Computed values

Rb5I4Br (space group I4/mmm) was studied in r2SCAN with spin–orbit coupling, where its spin-splitting energy ΔE (VB) equals 0.00 meV, its spin-splitting coefficient αVB equals 0.00 eV Å, its spin-orbit-induced spin splitting in the conduction band equals 0.00 meV and its coefficient α of the linear-in-k spin splitting in the conduction band equals 0.00 eV Å.
Within r2SCAN with spin–orbit coupling, Ba2IClF2 (space group P4mm) is found to have a spin-splitting energy ΔE (VB) of 0.00 meV and a spin-orbit-induced spin splitting in the conduction band of 0.00 meV.